Crystal	Space group	Case	Method	Remark	Result
F3 Li1 O1 Ti1	Pc	-	r2SCANh	without LO-TO splitting	ω_max(Γ) 889 1/cm
Ag3B5O9	P212121	temperature: 300	r2SCAN	-	lattice thermal conductivity along [001] at 300 K obtained by solving the BTE with r2SCAN force constants 1.13 W/(m K)
ordered Rb2Hg1.5Zn1.5GeSe6	C2/c	-	r2SCAN	-	enthalpy of formation -0.79 eV atom⁻¹
Al2PON3	P21/m	-	r2SCAN	-	shear modulus 83 GPa; tensile modulus 218 GPa
Ga2 Ge1 Mg1 Sb4	I-4	-	r2SCAN+rVV10	-	enthalpy of formation -0.13 eV atom⁻¹
Nb2 O1 Si3 Zr3	P6_3/mcm	-	r2SCAN	-	ρ 6.56 g/cm³; formation energy ΔE_cp relative to the most competing phases -7 meV atom⁻¹; density of states at the Fermi level 0.40 per eV per atom
B6 Ir1 Mo2	Cmcm	-	r2SCAN	-	magnetic moment per atom 0.00 μB per atom
Cd2 Li14 Mg4 Si7 Te28 Zn1	I-4	-	HSE06	-	computed band gap E_g 2.48 eV
K4 Pr2 S4 Se2 Te1	P2	-	r2SCAN	-	ρ 3.64 g/cm³; formation energy ΔE_cp relative to the most competing phases 24 meV atom⁻¹
(2 0 1)-oriented Ho1 Ni1 Sc1 surface	Pnma	no spin	r2SCAN	-	surface energy 1.33 J/m^2
(1 0 0)-oriented Ga1 S4 Sb1 surface	I-4	-	r2SCAN+rVV10	-	surface energy 0.44 J/m^2
Ba3 O6 W1	Fm-3m	-	G0W0 from r2SCAN	-	computed smallest direct gap from G₀W₀, neglecting the electron–hole interaction 4.53 eV
Mo2 Si1	I4/mcm	spin-orbit: if heavy	isotropic Eliashberg theory in r2SCAN	-	superconducting transition temperature from isotropic Eliashberg theory 5.1 K
Br4 Cl2 Fe4 O10 Pb1 Sr6	P-4m2	-	HSE06 with spin-orbit coupling where it matters, averaged at 300 K, over all directions	without spin-orbit coupling	average effective mass of holes with the HSE06 hybrid functional 0.50 m₀
Ag3 Cd4 Nb7 Ti2	P4/mmm	spin-orbit: if heavy	r2SCAN with the coupling to phonons	-	linear specific heat coefficient γ_el (r2SCAN, incl. any SOC correction) 67.33 mJ/(mol K²)
As1 In1 Na1 Sb3	Pnma	-	r2SCAN	-	ρ 5.17 g/cm³; formation energy ΔE_cp relative to the most competing phases 9 meV atom⁻¹; cohesive energy E_c 2.60 eV atom⁻¹
Cd2 K1 La1 S2 Te2	R-3m	-	r2SCAN+rVV10	-	magnetic moment per atom 0.00 μB per atom
HgZn3Te4	I-42m	(103) surface	r2SCAN+rVV10	-	surface energy 0.51 J/m^2
B1 P1 Si2	I-42d	-	PBEsol, with HSE06's band energies	-	weighted electron mobility 470 cm²/(V s); electron mobility along [001] (tetragonal) or [0001] (trigonal or hexagonal) 160 cm²/(V s)
Ag1 Ba4 K3 Nb4 O24 Zr4	P-43m	-	r2SCAN	-	bulk modulus K 176 GPa
SrMn2GaAs3	R3m	j: 1.1, double counting: fixed, bands: r2scan, kelvin: 600	r2SCAN+DMFT at 600 K with J = 1.1 eV and a fixed double counting	with mostly assumed scattering, and sensitive to the k-mesh	S²σ (paramagnetic, DMFT, T = 600 K) 1.8 μW/(cm K²)
ordered Zr0.75Ti0.25Pt	P1	-	PBEsol	-	ρ 12.72 g/cm³; formation energy ΔE_cp relative to the most competing phases 29 meV atom⁻¹; density of states at the Fermi level 0.58 per eV per atom
Sc3Zr2N5	C2/m	-	PBEsol	-	electron-phonon resistivity at 300 K 11.2 μΩ-cm
ilmenite-type ZnSnO3	R-3	-	HSE06	-	magnetic moment per atom 0.00 μB per atom